1. a-SiO$_2$ (1 OH per 6 Si, Si$_{36}$O$_{75}$H$_6$ supercell), one triplet O2 molecule, at the bottleneck of one simulation cell, centered 2.37 Å from the nearest atom of the unperturbed glass, shortest guest–host contact O···O 2.64 Å: r²SCAN on r²SCAN+rVV10 geometries (remark: not checked against measurements; the glass is a bond-switching model; the search can miss sites where the gas takes an electron or reacts) percolation barrier for permeation through the glass, measured from the free gas 0.34 eV, diffusion energy barrier ΔE$_{diff}$ (top of the easiest pathway through the glass, with the lowest-energy site as zero) 0.46 eV
2. reaction AlH(CH$_3$)$_2$Br(a) → Al(CH$_3$)$_2$Br(a) + H(a) on Al-terminated γ-TiAl(110): harmonic transition-state theory on RPBE//rev-vdW-DF2 (remark: the saddle has no imaginary mode on a rigid slab) log₁₀(k_−1/s⁻¹), reverse step, per site with θ = 1 for each reacting adsorbate, T = 300 °C 6.8
3. a free-standing (001) film of 2 cation layers cut from polar orthorhombic (Pca21) HfO2, polar axis c, with 1 × (F⁻ added on the positive face and O replaced by F on the negative face) per 26 Å² cell, faces named by its polarization as cut: one-shot HSE06 on r²SCAN+rVV10 orbitals and geometries (remark: not checked against measurements; the film left that phase as it relaxed, and what it became depends on the search; the k-mesh can miss a band edge) surface ionization energy at the positive end of the polarization 9.70 eV, ionization energy (IE) at the face with negative polarization charge 8.71 eV, electron affinity (EA) on the face with positive polarisation charge 4.01 eV, EA (negative polar face) 3.02 eV, calculated electronic band gap (counting any surface states) 5.69 eV
4. Mn at the Σ3(111)[1$\bar{1}$0] coherent twin boundary in fcc Cu, Cu-site substitution, solute areal density 1.51 nm⁻²: DFT-PBEsol (remark: the solute's site lies off the boundary plane) magnetic moment of the Mn impurity 3.47 μB